Gd,Ce-codoped polar orthorhombic (Pca2_1) HfO2 with Gd on 6.25% and Ce on 3.12% of the cation sites and compensating vacancies on 1.56% of the O sites, 0 GPa, Hf29Gd2CeO63 quasirandom supercell, single configuration, single domain, 1-axis on the long axis, 3-axis on the polarization vector as defined from cubic fluorite | DFT-LDA (remark: not checked against measurements) | piezoelectric constant e33: -1.41 C/m² | piezoelectric constant e31: -0.92 C/m² | piezoelectric constant e32: -1.36 C/m² | piezoelectric constant e15: -0.06 C/m² | piezoelectric constant e24: 0.71 C/m²
wz-AlN with a cation-site Sc concentration of 33.3%, (0001) monodomain film, in-plane biaxial strain +2%, a single quasi-random Al32Sc16N48 configuration | DFT-LDA (remark: not checked against measurements) | piezoelectric constant e33: 3.81 C/m² | piezoelectric constant e31: -0.86 C/m² | piezoelectric constant e15: -0.14 C/m² | piezoelectric constant e31,f of a clamped film: -4.77 C/m²
wurtzite AlN with Ca on 8.33% of the cation sites and O on 8.33% of the anion sites, stress-free, one quasi-random Al44Ca4N44O4 cell, single domain | DFT (PBEsol) (remark: not checked against measurements) | piezoelectric constant e33: 1.74 C/m² | piezoelectric constant e31: -0.68 C/m² | piezoelectric constant e15: -0.36 C/m² | piezoelectric constant e31,f of a clamped film: -1.33 C/m²
polar orthorhombic ZrO2 (space group 29) with a cation-site Ce fraction of 6.25%, (001)-oriented film, ε = -2% (biaxial), one Zr30Ce2O64 special quasirandom structure, monodomain, x1 along the long cell axis, x3 along P referenced to fluorite | DFT-LDA (remark: not checked against measurements) | piezoelectric constant e33: -1.32 C/m² | piezoelectric constant e31: -0.50 C/m² | piezoelectric constant e32: -1.87 C/m² | piezoelectric constant e15: 0.05 C/m² | piezoelectric constant e24: 0.93 C/m²
polar orthorhombic (Pca21) HfO2 with Ba on 6.25% of the cation sites and Mo on 6.25% of the cation sites, stress-free, one quasi-random Hf28Ba2Mo2O64 cell, single domain, axis 1 the long one and 3 along the polarization as counted from fluorite | r2SCAN+rVV10 (remark: not checked against measurements) | piezoelectric constant e33: -2.33 C/m² | piezoelectric constant e31: -3.57 C/m² | piezoelectric constant e32: -1.99 C/m² | piezoelectric constant e15: -0.34 C/m² | piezoelectric constant e24: 0.67 C/m²
wz-AlN with a cation-site In concentration of 50%, no applied stress, one SQS realization with cell contents Al24In24N48, uniformly poled (one domain) | r2SCAN+rVV10 (remark: not checked against measurements) | piezoelectric constant e33: 1.33 C/m² | piezoelectric constant e31: -0.59 C/m² | piezoelectric constant e15: -0.41 C/m² | piezoelectric constant e31,f of a clamped film: -1.05 C/m²
wurtzite GaN with Mg on 33.3% of the cation sites and Ta on 16.7% of the cation sites, stress-free, one quasi-random Ga24Mg16Ta8N48 cell, single domain | hybrid DFT (HSE06) (remark: not checked against measurements) | piezoelectric constant e33: 1.64 C/m² | piezoelectric constant e31: -0.39 C/m² | piezoelectric constant e15: -0.18 C/m² | piezoelectric constant e31,f of a clamped film: -1.18 C/m²
polar orthorhombic (Pca21) ZrO2 with Te on 3.12% of the cation sites, stress-free, one quasi-random Zr31TeO64 cell, single domain, axis 1 the long one and 3 along the polarization as counted from fluorite | hybrid DFT (HSE06) (remark: not checked against measurements) | piezoelectric constant e33: -1.20 C/m² | piezoelectric constant e31: -1.95 C/m² | piezoelectric constant e32: -1.62 C/m² | piezoelectric constant e15: -0.32 C/m² | piezoelectric constant e24: 0.64 C/m²
wurtzite Ga0.75Sc0.25N with B on 12.5% of the cation sites, stress-free, one quasi-random Ga30Sc12B6N48 cell, single domain | hybrid DFT (HSE06) (remark: not checked against measurements) | piezoelectric constant e33: 2.06 C/m² | piezoelectric constant e31: -0.45 C/m² | piezoelectric constant e15: -0.18 C/m² | piezoelectric constant e31,f of a clamped film: -1.42 C/m²
wz-GaN with a cation-site In concentration of 16.7%, (0001) monodomain film, in-plane biaxial strain +1%, a single quasi-random Ga40In8N48 configuration | DFT (PBEsol) (remark: not checked against measurements) | piezoelectric constant e33: 0.96 C/m² | piezoelectric constant e31: -0.37 C/m² | piezoelectric constant e15: -0.27 C/m² | piezoelectric constant e31,f of a clamped film: -0.63 C/m²
polar orthorhombic (Pca21) Hf0.5Zr0.5O2 with Sr on 3.12% of the cation sites and compensating vacancies on 1.56% of the O sites, (111) film at -2% biaxial strain, one quasi-random Zr16Hf15SrO63 cell, single domain, axis 1 the long one and 3 along the polarization as counted from fluorite | DFT-LDA (remark: not checked against measurements) | piezoelectric constant e33: -2.31 C/m² | piezoelectric constant e31: -0.92 C/m² | piezoelectric constant e32: -1.90 C/m² | piezoelectric constant e15: -0.08 C/m² | piezoelectric constant e24: 0.71 C/m²
Zn-doped polar orthorhombic ZrO2 (Pca2₁) with Zn on 3.12% of cation sites and charge-compensating vacancies on 1.56% of O sites, 0 GPa, Zr31ZnO63 quasirandom supercell, single configuration, single domain, 1-axis on the long axis, 3-axis on the polarization vector as defined from cubic fluorite | r2SCAN+rVV10 (remark: not checked against measurements) | piezoelectric constant e33: -1.52 C/m² | piezoelectric constant e31: -1.62 C/m² | piezoelectric constant e32: -1.93 C/m² | piezoelectric constant e15: -0.22 C/m² | piezoelectric constant e24: 0.68 C/m²
wurtzite Al0.83Sc0.17N with O on 12.5% of the anion sites and compensating vacancies on 4.17% of the cation sites, stress-free, one quasi-random Al38Sc8N42O6 cell, single domain | DFT (PBEsol) (remark: not checked against measurements) | piezoelectric constant e33: 2.38 C/m² | piezoelectric constant e31: -0.85 C/m² | piezoelectric constant e15: -0.29 C/m² | piezoelectric constant e31,f of a clamped film: -2.12 C/m²
AlN (wurtzite), Ca content 16.7% and Si content 16.7% of cation sites, (0001) monodomain film, in-plane biaxial strain -1%, a single quasi-random Al32Ca8Si8N48 configuration | DFT (PBEsol) (remark: not checked against measurements; functionals disagree widely) | piezoelectric constant e33: 0.99 C/m²
polar orthorhombic ZrO2 (space group 29) with a cation-site Ti fraction of 6.25%, (111)-oriented film, ε = -2% (biaxial), one Zr30Ti2O64 special quasirandom structure, monodomain, x1 along the long cell axis, x3 along P referenced to fluorite | DFT (PBEsol) (remark: not checked against measurements) | piezoelectric constant e33: -2.12 C/m² | piezoelectric constant e31: -1.47 C/m² | piezoelectric constant e32: -2.14 C/m² | piezoelectric constant e15: -0.26 C/m² | piezoelectric constant e24: 0.86 C/m²
polar orthorhombic Hf0.5Zr0.5O2 (space group 29) with a cation-site Ce fraction of 12.5%, (111)-oriented film, ε = 0% (biaxial), one Hf14Zr14Ce4O64 special quasirandom structure, monodomain, x1 along the long cell axis, x3 along P referenced to fluorite | r2SCAN+rVV10 (remark: not checked against measurements) | piezoelectric constant e33: -1.57 C/m² | piezoelectric constant e31: -1.46 C/m² | piezoelectric constant e32: -1.52 C/m² | piezoelectric constant e15: -0.16 C/m² | piezoelectric constant e24: 0.69 C/m²
polar Pca2₁ HfO2 with cation-site fractions of 6.25% Y and 6.25% Ta, (001)-oriented film, ε = -2% (biaxial), one Hf28Y2Ta2O64 special quasirandom structure, monodomain, x1 along the long cell axis, x3 along P referenced to fluorite | DFT (r2SCAN) (remark: not checked against measurements) | piezoelectric constant e33: -0.67 C/m² | piezoelectric constant e31: -1.05 C/m² | piezoelectric constant e32: -1.43 C/m² | piezoelectric constant e15: -0.05 C/m² | piezoelectric constant e24: 0.82 C/m²
wurtzite AlN with Mg on 16.7% of the cation sites and Ti on 16.7% of the cation sites, (0001) film at -3% biaxial strain, one quasi-random Al32Mg8Ti8N48 cell, single domain | DFT-LDA (remark: not checked against measurements) | piezoelectric constant e33: 1.24 C/m² | piezoelectric constant e31: -0.77 C/m² | piezoelectric constant e15: -0.48 C/m² | piezoelectric constant e31,f of a clamped film: -1.26 C/m²
w-AlN:(Be,O) with Be substituting 4.17% of cations and O substituting 4.17% of anions, no applied stress, one SQS realization with cell contents Al46Be2N46O2, uniformly poled (one domain) | DFT-LDA (remark: not checked against measurements) | piezoelectric constant e33: 1.68 C/m² | piezoelectric constant e31: -0.58 C/m² | piezoelectric constant e15: -0.31 C/m² | piezoelectric constant e31,f of a clamped film: -1.08 C/m²
wz-AlN with a cation-site Lu concentration of 8.33%, (0001) monodomain film, in-plane biaxial strain 0%, a single quasi-random Al44Lu4N48 configuration | DFT-LDA (remark: not checked against measurements) | piezoelectric constant e33: 1.85 C/m² | piezoelectric constant e31: -0.71 C/m² | piezoelectric constant e15: -0.35 C/m² | piezoelectric constant e31,f of a clamped film: -1.42 C/m²
wz-GaN with a cation-site Fe concentration of 8.33%, no applied stress, one SQS realization with cell contents Ga44Fe4N48, uniformly poled (one domain) | DFT (r2SCAN) (remark: not checked against measurements) | piezoelectric constant e33: 0.72 C/m² | piezoelectric constant e31: -0.39 C/m² | piezoelectric constant e15: -0.26 C/m² | piezoelectric constant e31,f of a clamped film: -0.58 C/m²
wurtzite GaN with Y on 33.3% of the cation sites, (0001) film at +3% biaxial strain, one quasi-random Ga32Y16N48 cell, single domain | DFT (PBEsol) (remark: not checked against measurements) | piezoelectric constant e33: 2.33 C/m² | piezoelectric constant e31: -0.46 C/m² | piezoelectric constant e15: -0.16 C/m² | piezoelectric constant e31,f of a clamped film: -1.73 C/m²
AlN (wurtzite), Mg content 16.7% and Si content 16.7% of cation sites, (0001) monodomain film, in-plane biaxial strain -3%, a single quasi-random Al32Mg8Si8N48 configuration | DFT-LDA (remark: not checked against measurements) | piezoelectric constant e33: 1.05 C/m² | piezoelectric constant e31: -0.82 C/m² | piezoelectric constant e15: -0.59 C/m² | piezoelectric constant e31,f of a clamped film: -1.10 C/m²
Mg-doped polar orthorhombic HfO2 (Pca2₁) with Mg on 3.12% of cation sites and charge-compensating vacancies on 1.56% of O sites, (001)-oriented film, ε = +1% (biaxial), one Hf31MgO63 special quasirandom structure, monodomain, x1 along the long cell axis, x3 along P referenced to fluorite | DFT-LDA (remark: not checked against measurements) | piezoelectric constant e33: -1.61 C/m² | piezoelectric constant e31: -1.56 C/m² | piezoelectric constant e32: -1.40 C/m² | piezoelectric constant e15: -0.28 C/m² | piezoelectric constant e24: 0.60 C/m²